Within hybrid DFT (HSE06), an As vacancy near the interface of pseudomorphic Al0.25Ga0.75As on GaAs(001) (3.5-Å depth into GaAs relative to interface 1, bonded to 4 Ga atoms) (remark: one site in one model; the defect moves or rebonds away from this site) is found to have a net spin magnetic moment in charge state -2 of 1 μ_B, a shortest Ga···Ga separation across the vacancy, charge state -2 of 2.47 angstrom and a largest local magnetic moment by Hirshfeld analysis, on Ga, charge state -2 of 0.19 μ_B.
substitutional tin (Sn_Ga) with additional hydrogen near the a-HfO2/a-InGa3Zn2O8 heterointerface (1.2 angstroms inside the InGa3Zn2O8 (amorphous) from interface 1) was studied in DFT (r2SCAN) (remark: one site in one model; a metastable level in HSE06; the glass itself may hold the carrier; includes a wider rearrangement of the stack; its depth differs with its charge; the same calculation in HSE06 missed its lab check), where its Et − Ev (+1/0), a-InGa3Zn2O8 equals 1.21 eV.
Within TASK on r2SCAN geometries, Cd-doped GaSb (F-43m, 2.7×10²⁰ cm⁻³, 1.56% of Ga sites substituted) (ordered doping with neutral centers, lattice parameters constrained to undoped r2SCAN+rVV10 values, excluding spin-orbit coupling) (remark: not checked against measurements) is found to have a height of the L valley above the bottom of the conduction band in the pure host of 0.217 eV, a L-valley energy shift with respect to the CB edge due to doping of -0.002 eV, a height of the valley at 0.81 of the Γ-to-X distance above the bottom of the conduction band in the pure host of 0.670 eV and a doped-minus-undoped energy of the conduction valley at fraction 0.81 along Γ–X, each referenced to its own band edge of -0.001 eV.
Within RPBE-D3//r2SCAN+rVV10, AlEt3 adsorbed on fluorinated bixbyite Y2O3(111), with 3.1 bridging F per nm² (0.52 intact molecules per nm²) (remark: not checked against measurements; counts from the monomer, though the vapour can be largely dimers) is found to have an adsorption energy, negative when adsorption is favourable of -2.16 eV.
A C atom (bonded to 3 H and S) of intact adsorbed MeSH on hydroxylated anatase TiO2(001), with 4.7 terminal OH per nm² (coverage 0.78 per nm²) was studied in PBEsol ΔSCF on r2SCAN+rVV10 geometries (remark: its lab check passed, but had no case like this; the real surface's full reconstruction is left out), where its binding energy Eb of the carbon 1s level with respect to the vacuum level of the surface without adsorbates (calibrated to one measured line) equals 290.74 eV.
2D SnS (monolayer, SnS prototype) (at +4% strain along the zigzag axis with the other axis held, in a form that is relaxed from a start with the two planes slid opposite ways, and the metals close together between the chalcogens, on the polar form's lattice) was studied in DFT (r2SCAN) (remark: not checked against measurements), where its relative energy E_rel with the polar configuration as reference equals 307.22 meV per 4-atom cell.
an isolated Ta adatom on Ni(111) under 1.5% biaxial tensile strain was studied in r2SCAN+rVV10 (remark: this method missed its lab check on metal adatoms), where its E_ads (vs. isolated atom, negative = bound) equals -6.564 eV.
Within RPBE//rev-vdW-DF2, the reaction Hf(CH3)2(NH3)Cp2* → Hf(CH3)2Cp2* + NH3* on Hf/N-terminated HfN(100) (remark: an adsorbate's ring lies on the surface, and has nearly left its metal; no saddle was found on the path) is found to have an activation energy along the proposed path, from the adsorbed reactant of 0.23 eV.
An O monovacancy paired with a La dopant on a Hf site in ordered Hf0.5Zr0.5O2 (space group Pc) (polar orthorhombic phase, Hf and Zr in alternate (001) planes, charge 0, spin 1/2, on the O site with 2 Hf and 1 Zr at a mean 2.11 Å, about C1 symmetry, nucleus: La with 7 O at 2.30 to 2.82 Å, part of the defect, 3.7 Å from the atom with the most spin) was studied in hybrid DFT (HSE06) (remark: the isotropic part lacks core polarization), where its principal ¹³⁹La hyperfine coupling of smallest magnitude equals 324 MHz, its intermediate-magnitude principal value of the HFC tensor A(¹³⁹La) equals 327 MHz and its ¹³⁹La A-tensor principal component (largest in magnitude) equals 452 MHz.
Within DD-r2SCAN, a N dopant on a Se site paired with a Li dopant on a Zn site in zinc-blende ZnSe (charge-state-specific ground-state geometry) (remark: the pair may not be bound; not checked against measurements) is found to have a relaxation volume ΔV_rel of the -2 charge state, Fermi energy at the valence band edge of -25.7 Å3, a relaxation volume for q = -2, EF at the CBM of -48.1 Å3, a formation energy shift per percent of tensile biaxial (001) strain, q = -2, at EF = EV of 88 meV/%, a strain derivative of the defect formation energy for uniaxial stress along [110] (tensile strain positive), charge state -2, EF at the VBM, minimum over defect orientations of 39 meV/% and an upper limit over orientations of the formation energy vs. tensile strain slope, uniaxial stress along [110], charge -2, Fermi energy at the valence band edge of 50 meV/%.
Within DFT (r2SCAN), BP (F-43m) with a substitutional germanium concentration of 2.7×10²¹ cm⁻³ (6.25% of the phosphorus sublattice) (periodic dopants in charge state q = 0, undoped lattice parameters from r2SCAN, w/o SOC) (remark: not checked against measurements) is found to have a Fermi energy below the valence band edge for jellium doping of the pure host to the same hole density of 0.550 eV.
Within r2SCAN+rVV10, the removal of one surface atom as AlBr(g) on initially bare Al(100), after adsorbing 0.8 Br per nm² (1.27 nm² cell) (remark: not checked against measurements; an upper bound) is found to have a minimum removal energy over the sites sampled, any ligands coming from the surface of 2.52 eV.
Within DFT (r2SCAN), an ordered alloy formed by replacing 1 out of every 16 Mo atoms with Pd in molybdenum (space group Im-3m) (Mo15Pd (Pm-3m), neutral cell, [100] uniaxial tension with lateral and shear stresses relaxed) is found to have a true stress in tension at 12.5% strain of 23.4 GPa and a true stress in tension at 15% strain of 22.3 GPa.
Within r2SCAN molecular dynamics, the recoil ejection of ZrF2 from the surface of fluorinated monoclinic ZrO2(001) surface with 7.5 bridging fluorine atoms per square nanometre (E_kick = 13.88 eV away from the surface along its normal, on ZrF2 as a whole incl. bridging ligands, single run, 4 Zr-O and 2 F-Zr anchoring bonds, Zr 1.14 Å below the topmost atom, 1.07 nm² cell, 0 K, fragment tracked as kicked atoms with attached ligands, dissociated ones removed) is found to have a m_sph of the departing fragment at t = 134.03 fs of 0.00 μ_B, a m_sph of the departing fragment at t = 167.03 fs of 0.00 μ_B, a m_sph of the departing fragment at t = 203.03 fs of 0.00 μ_B and a m_sph of the departing fragment at t = 242.03 fs of 0.00 μ_B.
Within hybrid DFT (HSE06), the Si self-interstitial paired with a Sb substitutional in diamond cubic elemental silicon (total magnetic moment 1 μB for q = 0 and 0 μB for q = -1) (remark: it has rearranged away from the named sites; such barriers missed their lab check, and real ones can be far lower) is found to have a classical thermal barrier for electron capture from the 1D configuration-coordinate model, starting charge state 0 of 0.88 eV and a ΔEb for e⁻ capture (Marcus), initial charge state 0 of 0.46 eV.
Within rev-vdW-DF2, the reaction Rh(CO)2* → Rh(CO)* + CO* on Al/Rh-terminated RhAl(110) precovered with 5.9 Al(CH3) per nm² (1.01 nm² cell) (remark: the saddle has no imaginary mode on a rigid slab) is found to have a breaking Rh-C bond distance at the TS of 2.14 angstrom, a q_Bader(ads) at the TS of -2.21 e and a ZPE correction to the forward barrier of -0.04 eV.
Within RPBE on rescaled r2SCAN geometries, the P–vacancy complex in palladium (space group Fm-3m) (remark: not checked against measurements; run without spin, though r2SCAN would give the crystal moments) is found to have a log₁₀ cv for 50% P trapping at 100 °C (cv in vacancies per host atom) of -11.6, a log₁₀ cv for 50% P trapping at 400 °C (cv in vacancies per host atom) of -7.3 and a log₁₀ cv for 50% P trapping at 800 °C (cv in vacancies per host atom) of -5.3.
The reaction H2O → OH* + H* (dissociative adsorption) on adsorbate-free Ta(110) (periodic surface cell, 1.23 nm²) was studied in r2SCAN+rVV10, where its transition-state interatomic distance of the H–O bond broken in the reaction equals 1.09 angstrom and its lower bound on the TS imaginary frequency equals 480 1/cm.
(0001)-oriented wurtzite Ga0.67Sc0.33N between short-circuited vanadium-terminated VN(111) electrodes (rock-salt VN contacts strained to fit a film 8 cation layers thick, ordered alloy with the less common cation in zigzag chains, single polarization domain) was studied in r2SCAN+rVV10 (remark: not checked against measurements; an interface reacted), where its fraction of the bulk out-of-plane polarization retained at the center of the film equals 102 %.
Within DFT (LDA), cobalt substituted for silicon at the (011) twin boundary in MnP-structured NiSi (solute coverage 1.51 atoms/nm²) (remark: the solute's site lies off the boundary plane) is found to have a Co dopant magnetic moment of 1.47 μ_B.
Ga on C's site in C (space group Fd-3m) (charge +1, spin 1, about C3v symmetry, nucleus: C with 4 C at 1.53 to 1.54 Å, 3.73 Å from the atom with the most spin, mean of 6 alike) was studied in hybrid DFT (HSE06) (remark: probably depends on the cell's size), where its isotropic HFCC for ¹³C equals 1.24 MHz, its anisotropic ¹³C HFC A_aniso (A∥ = A_iso + 2A_aniso) equals 0.95 MHz, its Voronoi atomic spin population ρ equals 0.011 electrons, its l = 0 projected spin population in the atom's PAW sphere equals 0.001 electrons and its spin-up minus spin-down p occupation in the atom's PAW sphere equals 0.008 electrons.
The etch step (*N)2(*NH)Si(NH2) + HF(g) + HF(g) → (*N)2(*NH)SiF + HF(g) + NH3(g) (HF replacing NH2, with a second HF as the proton's relay) on amorphous Si3N4 with 4.3 NH2 and 4.3 NH per nm² (at the Si that starts bonded to N at 1.71, N at 1.71, N at 1.81 and N at 1.85 Å, whose 1.71 Å bond breaks, 1.16 nm² cell) was studied in HSE06-D3(BJ)//r2SCAN+rVV10 (remark: not checked against measurements; its edge-sharing tetrahedra may be unusually reactive; one patch of a glass that a learned potential made; one site of one small amorphous model; the surface is metastable, as it has a lower form), where its ΔE_rxn with reactants and products at infinite separation equals -0.89 eV.
the elementary step Ta(CH3)3Cl2* → Ta(CH2)(CH3)2Cl2* + H* on the Al termination of Al3Ta(110) at 7.2 nm⁻² Cl precoverage (cell cross-section 1.4 nm^2) was studied in harmonic transition-state theory on RPBE//rev-vdW-DF2 (remark: the layer has a lower arrangement that the search missed; the surface itself rearranges; counts from the reactant's rearranged layer; may include a further rebuilding of the surface; a lower path may have been missed; may be too fast, as any rise to the separated fragments isn't counted), where its log₁₀ of the reaction probability per gas-surface collision at 300 °C, without blocking by the layer equals -24.9.
A Pd dopant on a Ta site in ferroelectric lithium metatantalate (space group R3c) was studied in G₀W₀@r2SCAN + r2SCAN relaxation energies (remark: less sure for a partly filled d or f shell; a charge may not be stable; an unsure finite-size correction; the host's gap is unsure; a doubtful quasiparticle; not converged with the cell's size; not checked against measurements), where its trap level Et − Ev (5-/4-) equals 5.81 eV.
A surface Co atom (bonded to 7 Si, and to W of the adsorbate; 0.4 Å below the adsorbate-free surface's top heavy atom) beside intact adsorbed WCl5 on clean CoSi2(111) with the surface stacking sequence Si/Co/Si (surface coverage 0.91 nm⁻²) was studied in r2SCAN ΔSCF on r2SCAN+rVV10 geometries (remark: its lab check passed, but had no case like this; may be in another magnetic state; at best metastable, as a reacted form is lower), where its XPS chemical shift of Co 2p3/2 from the substrate component equals -0.05 eV, its initial-state component of the Co 2p3/2 binding energy shift with respect to the substrate line equals 0.51 eV and its final-state contribution to the Co 2p3/2 core-level shift relative to the substrate peak equals -0.56 eV.
Within DFT (r2SCAN), Sb at an interstitial site in pentatitanium trisilicide (space group P6_3/mcm) (remark: not checked against measurements; it pushes an atom of Si off its site) is found to have a heat of solution of Sb from bulk antimony of 0.60 eV.
An O dopant on a S site paired with a F dopant on a S site in molybdenite (molybdenum(IV) sulfide) (space group P6_3/mmc) (2H polytype, at the measured lattice, charge -1, atom: F with 2 Mo at 2.14 Å and 1 O at 2.55 Å, part of the defect) was studied in r2SCAN ΔSCF (remark: such values missed their lab check, which had only other elements), where its F 1s core-level binding energy shift relative to substitutional F on the S site in charge state -1 equals 0.38 eV, its initial-state contribution to the F 1s core-level shift relative to substitutional F on the S site in charge state -1 equals 0.27 eV and its F 1s XPS shift due to final-state effects (referenced to fluorine substituting for sulfur in the -1 charge state) equals 0.11 eV.
An O atom (neighbours Ga at 1.99 Å (which has 5 O), Ga at 2.04 Å (5 O), In at 2.13 Å (4 O), In at 2.20 Å (6 O); 2.48 Å from the defect) at interstitial H (charge -1; as H on metal; nearest metals Ga at 1.7 Å, In at 1.9 Å, Ga at 2.8 Å, Ga at 3.0 Å and Ga at 3.0 Å) in amorphous In-Ga-Zn oxide (In:Ga:Zn = 2:3:1) was studied in LAK ΔSCF on r2SCAN geometries (remark: not checked against measurements; a learned potential made the glass; usually not the lowest form at this charge; without the cell's charged background, about 0.2 eV higher per unit of positive charge), where its core-electron binding energy shift ΔCEBE of O 1s from the O mean in the defect-free film equals -0.28 eV.
Within hybrid DFT (HSE06), an As dopant on an Al site in corundum (aluminium oxide) (total magnetic moment 0 μB for q = 0 and 1 μB for q = -1) (remark: such values missed their lab check) is found to have an emission linewidth at 0 K for hole capture by the -1 charge state of 0.61 eV.
The reaction Al(CH3)3(g) → Al(CH3)2* + CH3* (dissociative adsorption; Al(CH3)2 goes to the As atom and CH3 to the Ga atom) at two bonded surface atoms (bare Ga and bare As) on bare GaAs(111)A-(2×2) (periodic surface cell, 1.66 nm²) was studied in HSE06-D3(BJ)//r2SCAN+rVV10 (remark: r2SCAN+rVV10 missed its lab check on barriers), where its surface reaction barrier from the adsorbed reactant, E_act equals 0.12 eV, its transition-state energy relative to the separated reactants equals -0.92 eV, its activation energy of the reverse reaction equals 0.64 eV and its Ea,overall (largest energy increase from any state to a later one) equals 0.12 eV.
Within DFT-PBEsol, the close-packed step with a square microfacet (A-step) on the Ti termination of the (111) surface of titanium(III) nitride (space group Fm-3m) (unreconstructed, one layer high, from the vicinal (223) surface with terraces 12.0 Å wide, second lowest-energy edge termination in PBEsol at midway chemical potentials, whose least coordinated atom is Ti with 3 neighbours, with 0.33 more N atoms per period than the crystal and its terraces would have, mean over the Ti atoms with 3 neighbours within 2.53 Å) is found to have an outward relaxation perpendicular to the vicinal surface relative to the bulk-terminated position of -0.12 angstrom, a mean bond strain with respect to the bulk crystal of -4.2 % and a centre of the occupied d band (εd − EF) of -2.56 eV.
Fe on Ge's site in diamond-cubic Ge (space group Fd-3m) (at the measured lattice, charge -2, spin 2, about D2d symmetry, nucleus: Ge with 4 Ge at 2.45 Å, 7.99 Å from the atom with the most spin, mean of 8 alike) was studied in hybrid DFT (HSE06) (remark: the isotropic part lacks core polarization), where its ⁷³Ge isotropic HF parameter a equals -0.94 MHz and its b(⁷³Ge) (hyperfine tensor with A∥ = a + 2b) equals -0.05 MHz.